Calculated properties

uncharged 180° domain wall in an NbOI2-type monolayer of NbOI2, at +2% strain along the metal-oxygen chain axis with the other axis held, started within a pair of chains, two walls per 4 cells / PBEsol (remark: not checked against measurements; the wall may be at a saddle, and functionals differ widely) / domain wall energy (negative if stripe domains are favored) 0.85 meV/Å / wall width (from the steepest gradient between rows) 3.2 Å / maximum polar displacement between domain walls normalized to the single-domain value 1
uncharged 180° domain wall in an NbOI2-type monolayer of NbOBr2, started between two pairs of chains, two walls per 4 cells / r2SCAN+rVV10 (remark: not checked against measurements; the wall may be at a saddle, and functionals differ widely) / domain wall energy (negative if stripe domains are favored) 0.16 meV/Å / wall width (from the steepest gradient between rows) 4.0 Å / maximum polar displacement between domain walls normalized to the single-domain value 1
uncharged 180° domain wall in a CuInP2S6-type monolayer of CuInP2S6, at +4% biaxial strain, started between two rows of mobile ions, two walls per 2 cells / PBEsol (remark: not checked against measurements; the wall may be at a saddle, and functionals differ widely) / domain wall energy (negative if stripe domains are favored) -14.18 meV/Å / maximum polar displacement between domain walls normalized to the single-domain value 1.04
uncharged 180° domain wall in an NbOI2-type monolayer of NbOCl2, started within a pair of chains, two walls per 4 cells / r2SCAN+rVV10 (remark: not checked against measurements; the wall may be at a saddle, and functionals differ widely) / domain wall energy (negative if stripe domains are favored) 1.05 meV/Å / wall width (from the steepest gradient between rows) 3.0 Å / maximum polar displacement between domain walls normalized to the single-domain value 1
uncharged 180° domain wall in an SnS-type monolayer of GeSe, started on a row with an upper metal, two walls per 10 cells / PBEsol (remark: not checked against measurements; the walls overlap; the wall may be at a saddle, and functionals differ widely) / domain wall energy (negative if stripe domains are favored) 31.00 meV/Å / maximum polar displacement between domain walls normalized to the single-domain value 0.85
uncharged 180° domain wall in an SnS-type monolayer of SnSe, at +4% strain along the armchair axis with the other axis held, started on a row with an upper metal, two walls per 6 cells / r2SCAN+rVV10 (remark: not checked against measurements; the wall may be at a saddle, and functionals differ widely) / domain wall energy (negative if stripe domains are favored) 74.46 meV/Å / maximum polar displacement between domain walls normalized to the single-domain value 0.99
uncharged 180° domain wall in an SnS-type monolayer of SnS, at +4% strain along the armchair axis with the other axis held, started between two rows, two walls per 6 cells / r2SCAN+rVV10 (remark: not checked against measurements; the wall may be at a saddle, and functionals differ widely) / domain wall energy (negative if stripe domains are favored) 77.79 meV/Å / maximum polar displacement between domain walls normalized to the single-domain value 1.02
uncharged 180° domain wall in a CuInP2S6-type monolayer of CuInP2Se6, started between two rows of mobile ions, two walls per 2 cells / LDA (remark: not checked against measurements; the wall may be at a saddle, and functionals differ widely) / domain wall energy (negative if stripe domains are favored) 3.56 meV/Å / maximum polar displacement between domain walls normalized to the single-domain value 0.98
uncharged 180° domain wall in an SnS-type monolayer of SnTe, at +4% strain along the armchair axis with the other axis held, started on a row with an upper metal, two walls per 10 cells / r2SCAN+rVV10 (remark: not checked against measurements; the wall may be at a saddle, and functionals differ widely) / domain wall energy (negative if stripe domains are favored) 46.20 meV/Å / wall width (from the steepest gradient between rows) 9.2 Å / maximum polar displacement between domain walls normalized to the single-domain value 0.98
an uncharged 180° domain wall in an SnS-type monolayer of GeS, started on a row with an upper metal, two walls per 10 cells / LDA (remark: not checked against measurements; the wall may be at a saddle, and functionals differ widely) / domain wall energy (negative if stripe domains are favored) 57.02 meV/Å / wall width (from the steepest gradient between rows) 7.2 Å / maximum polar displacement between domain walls normalized to the single-domain value 0.98